At the r2SCAN ΔSCF on r2SCAN+rVV10 geometries level, a surface Hf atom (bonded to 6 O, and to O of the adsorbate; 1.8 Å below the adsorbate-free surface's top heavy atom; one of 2 alike) beside the adsorbed product of the step OH* + MeSO3H → O3SMe* + H2O on hydroxylated (-111) surface of monoclinic HfO2 with 2.3 terminal and 2.3 bridging OH groups per nm² (coverage 0.76 per nm²) (remark: its lab check passed, but had no case like this; its calibration, in a metal, may not carry over; the product may have lower forms; less sure for a transition metal in a compound) shows a Hf 4f7/2 core-electron binding energy (CEBE) from the adsorbate-free substrate's vacuum level on a scale anchored to one measured line of 21.47 eV.